Computed values

## a-GaZnO (Ga:Zn = 5:1), Ga atom (bonded to 4 O; 3.85 Å from the defect) at an O vacancy (charge +2; the missing O was bonded to 3 Ga; nearest metals Ga at 1.7 Å, Ga at 2.4 Å, Ga at 2.7 Å, Ga at 2.9 Å and Ga at 3.2 Å)
HSE06 on r²SCAN geometries results
remark: such values missed their lab check; a learned potential made the glass
quadrupole coupling C_Q of ⁷¹Ga: 26.4 MHz